Simulation summary

Formula  Space group  System  Theory  Remark  Direct multiphonon electron capture cross-section at room temperature, charge state -2 [cm²]  Direct multiphonon electron capture cross-section at 450 K, charge state -2 [cm²]  Nonradiative electron capture coefficient at room temperature, direct multiphonon emission, for a center initially in charge state -2 [cm³/s]  Activation energy of the electron capture cross-section near 300 K, charge state -2 [eV]
monoclinic HfO2  P21/c  interstitial N, net spin 1 μB at charge -2 and 0 μB at charge -3  HSE06 + one-dimensional multiphonon theory  one charge is never the lowest (negative U); the same atoms are lower as another defect; the carrier changes its orbital on the way; depends on where the coupling is taken; such values missed their lab check badly, and real capture can be far faster  6.8e-24  6.7e-23  6.3e-17  0.15